| formula | space group | system | functional | remark | substitution energy [eV] |
|---|---|---|---|---|---|
| Cd3Hg3S4Se2 | P3m1 | P substituting for Se (next to 4 Cd), 1 in 6 | HSE06 | doubtful: it includes the strain energy of another functional's geometry | 2.61 |
| Al2AsSb | Pm | Al-site In (In(Al)) (site 1 of 6), sublattice concentration 1/12 | optB88-vdW | doubtful: it includes the strain energy of another functional's geometry | 0.69 |
| Ca2RuRh3Si4 | P-4m2 | Rh-site Au (Au(Rh)) (site 2 of 3), sublattice concentration 1/12 | PBEsol | - | 1.55 |
| SnHfSe3 | P-1 | Hf-site Ta (Ta(Hf)), sublattice concentration 1/6 | rVV10 | - | 2.29 |
| PdGeS3 | C2/m | Ge-site Ga (Ga(Ge)), sublattice concentration 1/6 | LDA | doubtful: it includes the strain energy of another functional's geometry | -0.03 |
| SrBiNO5 | P1 | Sb substituting for Bi, 1 in 4 | vdW-DF-cx | doubtful: it includes the strain energy of another functional's geometry | -0.42 |
| ZrTiSe4 | P2/m | Se-site C (C(Se)) (next to 1 Ti and 2 Zr), sublattice concentration 1/16 | HSE06 | doubtful: it includes the strain energy of another functional's geometry | 4.68 |
| SnGeSeTe | Cm | P substituting for Se, 1 in 9 | HSE06 | doubtful: it includes the strain energy of another functional's geometry | 1.20 |